amorphous SnO2, one Ne atom by rev-vdW-DF2 on r2SCAN+rVV10 geometries (remark: not checked against measurements; a learned potential made the glass) -> activation energy for permeation, from the gas phase to the top of the easiest path through the glass (median of 5 cells) 2.95 eV, energy barrier for diffusion along the easiest path through the glass (highest point minus lowest-energy site, median of 5 supercells) 2.23 eV